Computed values

With PBE0, we obtain for BaCaTi2O6 (P4/mmm, No. 123) (P4/mmm chemical order, 67% hetero-pairs) (remark: doubtful: it includes the strain energy of another functional's geometry) a total energy with respect to the Fm-3m-ordered phase of -7.392 meV atom⁻¹.